With DFT-r2SCAN, we obtain for the N–Zn complex (N_As–Zn_Ga) in zinc-blende GaAs in F-43m (-1 charge state, C_3v configuration) an average distance between the defect N and its 3 neighbouring Ga atoms in a supercell of 64 lattice sites sampled at a single k-point of 2.032 angstrom and a net spin magnetic moment of 0 μB.

Calculations on an O atom (bonded to 2 Si at 1.57 to 1.76 Å with an angle of 133°; 2.3 Å from the defect's centre; 5.0 Å into the amorphous SiO2 from the interface) at interstitial H (charge -1; 4.7 Å into the amorphous SiO2 from the interface) in a stack of monoclinic HfO2(001) on amorphous SiO2 with PBEsol ΔSCF on HSE06 geometries (remark: atoms' shifts narrowly missed their lab check; one small model of the interface) yield an O 1s chemical shift relative to the same atom in the absence of the defect of -2.59 eV, an initial-state part of the defect-induced O 1s BE shift (same atom, with vs. without the defect) of -2.31 eV and a contribution of final-state screening to the oxygen 1s XPS shift compared with the same atom without the defect of -0.28 eV.

With r2SCAN on r2SCAN+rVV10 geometries, we obtain for the adsorbed product of the step Ni(CO)4 → Ni(CO)3* + CO on hydroxylated α-Al2O3(0001) (15.3 bridging OH/nm²) (surface coverage 0.73 nm⁻²) (remark: the product may have lower forms) an adsorbate-induced vacuum level shift relative to the adsorbate-free surface of 0.73 eV.

Calculations on the ligand transfer F* + AlCl(CH3)2 → Cl* + AlF(CH3)2, which hands Cl to a top Li atom (originally bonded to 5 F) on LiF(100) surface (1.18 nm^2 surface supercell) with HSE06-D3(BJ)//r2SCAN+rVV10 (remark: not checked against measurements) yield a binding energy of the reactant on the surface before reaction (negative if bound) of -1.65 eV and an energy change of reaction, separated reactants to products after desorption of -0.05 eV.

With DFT-r2SCAN, we obtain for the La–vacancy complex (La_Zr–Vac_O) in ordered Hf0.5Zr0.5O2 in Pc (O site, 1 Hf + 2 Zr neighbours at a mean 2.11 Å, net moment 0 μB at charge +1 and 1 μB at charge 0) (remark: such energies were too low in their lab check) a vertical emission energy for recombination of a conduction band electron with the defect in charge state +1 of 0.26 eV and a vertical absorption energy for exciting an electron from the defect at charge 0 to the conduction band of 2.36 eV.

With transition-state theory with Eckart tunneling on ωB97M-V//ωB97X-D3(BJ), we obtain for the gas-phase oxidative addition Rh(CH2CHCH2)(CO) + H2S → RhH(CH2CHCH2)(SH)(CO) (remark: this method missed its lab check on rates; in ωB97M-V at 300 °C it's limited by collisions, so only an upper bound; part of the path wasn't followed, so the barrier may be higher; overstated, as the saddle lies below the reactants; may be far slower at low pressure) a log₁₀ reaction probability per collision (100 °C, high-pressure limit) of 0.0, a log₁₀ reaction probability per collision (200 °C, high-pressure limit) of 0.0, a log₁₀ reaction probability per collision (300 °C, high-pressure limit) of 0.0 and a log₁₀ reaction probability per collision (400 °C, high-pressure limit) of 0.0.

Calculations on Al(CH3)3* ⟶ Al(CH3)2* + CH3* on Al/Sc-terminated Al3Sc(111) with an Cl areal density of 8.6 atoms per nm² (cell cross-section 1.16 nm^2) with harmonic transition-state theory on optB88-vdW//rev-vdW-DF2 (remark: the same calculation in rev-vdW-DF2 missed its lab check on clean surfaces' barriers; the layer rearranges into a higher form than its reference, and a lower one may exist) yield a log10(k_rev/s⁻¹) at 300 °C, per site at unit coverages of -2.2.

Calculations on Mg diffusion by exchange with a vacancy in hexagonal AlTa2C in P63/mmc (substitutional on the Al site, paired with V_Al) with PBEsol on r2SCAN geometries (remark: the same calculation in r2SCAN missed its lab check) yield an activation energy of diffusion at a fixed vacancy concentration of 0.87 eV.